Simulation summary

compound  symmetry  system  functional  remark  result
tetragonal Zr₂WAu  P4/mmm, No. 123  -  SCAN  -  DOS near E_F (about ±0.2 eV) 0.724 states/eV per atom; avg. Fermi velocity v_F 4.377 10⁵ m/s
monoclinic Ag₃Sn₅  Cm, No. 8  -  r2SCAN meta-GGA  -  DOS near E_F (about ±0.2 eV) 0.379 states/eV per atom
YCu2Sn2  P4/nmm  +1% biaxial strain in the (001) plane  DFT (PBEsol)  doubtful  DOS near E_F (about ±0.2 eV) 0.312 states/eV per atom
hexagonal FeNi₅  P6̄2m, No. 189  fixed PdNi₅ cell  r2SCAN meta-GGA  -  DOS near E_F (about ±0.2 eV) 0.972 states/eV per atom; spin polarisation near the Fermi level -69.08 %; largest on-site spin moment 3.130 Bohr magnetons
monoclinic Ni₃Pb₄  C2/m, No. 12  -  N12  -  DOS near E_F (about ±0.2 eV) 0.523 states/eV per atom
tetragonal Au₂CuSn  P4/mmm, No. 123  -  DFT (PBEsol)  -  DOS near E_F (about ±0.2 eV) 0.314 states/eV per atom; avg. Fermi velocity v_F 10.12 10⁵ m/s; Hill shear modulus 18.31 GPa; Hill Young's modulus E_H 52.46 GPa; elastic constant C11 159.9 GPa; elastic constant C12 110.3 GPa
cubic Laves phase ZrCo₂  -  +1% equibiaxial strain in (001)  LAK  -  DOS near E_F (about ±0.2 eV) 1.246 states/eV per atom
Y3PbC  Pm-3m  -1.6% biaxial strain in the (110) plane  TM  -  DOS near E_F (about ±0.2 eV) 0.451 states/eV per atom; strain energy E_s 7.454 meV per atom; average in-plane normal stress (+ tensile, − compressive) -3.218 GPa